With r2SCAN with HSE06 band edges, we obtain for substitutional F on the O site in orthorhombic Zr2WO4(PO4)2 (site 8d at 0.03 0.17 0.42) (remark: further charges may be stable) a no. of unpaired electrons for defect charge +1 of 0.00, a no. of unpaired electrons for defect charge 0 of 1 and a no. of unpaired electrons for defect charge -1 of 0.00. With DFT (r2SCAN), we obtain for a neutral Bi vacancy in Bi2GeO5 (space group Cmc2_1) (Bi-rich) a formation energy E_f of 6.21 eV. Calculations on substitutional S on the F site in LiAsF6 (space group R-3) (in the growth that favours it most) with r2SCAN with HSE06 band edges (remark: further charges may be stable) yield a defect formation energy at mid-gap of 2.62 eV. With hybrid DFT (HSE06), we obtain for a Te vacancy in ordered Mg0.5Zn0.5Te (space group I-42d) (remark: further charges may be stable) a (2+/0) defect level above the top of the valence band of 1.42 eV, a (2+/0) defect level below the bottom of the conduction band of 1.37 eV, a (0/2-) defect level above the top of the valence band of 2.16 eV and a (0/2-) defect level below the bottom of the conduction band of 0.63 eV. Calculations on a neutral Tb vacancy in Tb5Ru19P12 (space group P-62m) (site 3g at 0.18 0 0.5, Tb-rich) with DFT (r2SCAN) yield a defect formation energy without geometry optimisation of 4.82 eV and a change in total magnetization ΔM (4f moments not counted) of 0.0 Bohr magnetons. Calculations on substitutional vanadium on the Sc site in ScI3 (space group R-3) with r2SCAN+rVV10 with HSE06 band edges yield an emission linewidth at room temperature for electron capture by the 0 charge state of 0.29 eV. Calculations on a pair made of substitutional Mg on the Ga site and substitutional Cl on the O site in beta-Ga2O3 (space group C2/m) with hybrid DFT (HSE06) yield a (1+/0) defect level above the top of the valence band of 0.48 eV and a (1+/0) defect level below the bottom of the conduction band of 3.70 eV. Calculations on a Cd-on-Cs antisite in CsCdP3O9 (space group Pnma) with hybrid DFT (HSE06) yield a (1+/0) defect level above the top of the valence band of 3.82 eV, a (1+/0) defect level below the bottom of the conduction band of 2.60 eV, a (0/1-) defect level above the top of the valence band of 4.30 eV and a (0/1-) defect level below the bottom of the conduction band of 2.12 eV. Calculations on substitutional Sn on the Sb site in half-Heusler YPtSb with hybrid DFT (HSE06) yield a (0/1-) defect level above the top of the valence band of 0.01 eV and a (0/1-) defect level below the bottom of the conduction band of 0.78 eV. Calculations on Ca3Ga4Ge2(100) surface (space group C2/m) (terminated by a half layer of Ca, with Ga beneath) with DFT (r2SCAN) yield a work function of 3.51 eV. With r2SCAN with HSE06 band edges, we obtain for substitutional N on the O site in ZnSe2O5 (space group Pbcn) (site 4c at 0 0.43 0.25, in equilibrium with the phases into which the crystal would decompose) an E_form at the VBM (q = +3) of 1.49 eV, an E_form at the VBM (q = +2) of 2.32 eV, an E_form at the VBM (q = 0) of 3.90 eV and an E_form at the VBM (q = -1) of 5.20 eV. Calculations on Bi vacancy in Ba2BiO4 (space group P1) (site 1a at 0.67 0.66 0.35, in the growth that favours it most) with r2SCAN with HSE06 band edges (remark: further charges may be stable) yield an E_form at the VBM (q = -3) of 1.75 eV.